First-principles data

We ran HSE on LaScCo4Ni2C2 in I4/mmm (remark: doubtful: the cell and its end members may not have kept one structure) and found that its ΔH_mix relative to ScCo₂NiC (P4/mmm) and LaCo₂NiC (P4/mmm) is 24.83 meV atom⁻¹.